crystal & space group & case & theory & remark & core-level Se 3d binding-energy shift (relative to the perfect crystal) [eV] & initial-state part of the Se 3d shift (relative to the perfect crystal) [eV] & final-state (screening) part of the Se 3d shift (relative to the perfect crystal) [eV] \\
\hline
2H-Se$_2$W & #194 & O$_{Se}$–V$_{W}$ complex, 2H polytype, at the measured lattice, charge -2, atom: Se with 2 W at 2.47 to 2.52 Å, 2.5 Å from the defect & r²SCAN ΔSCF & such values missed their lab check, which had only other elements; the ground state's spin is unsure & -1.81 & -1.51 & -0.30 \\